Formula	Method	Remark	Shortest adsorbate-to-substrate Al–Co bond distance [Å]	Shortest bond from adsorbate Al to surface Al [Å]	Shortest adsorbate-to-substrate C–Co bond distance [Å]	Shortest adsorbate-to-substrate C–Al bond distance [Å]	Maximum Al-C bond length within the adsorbate [Å]	Maximum C–C bond distance in the adsorbate [Å]
Al(EtCp)(CH3)2 adsorbed on Al/Co-terminated CoAl(110)	rev-vdW-DF2	some starts fell apart, so it may be short-lived	2.43	2.55	2.04	2.30	2.26	1.53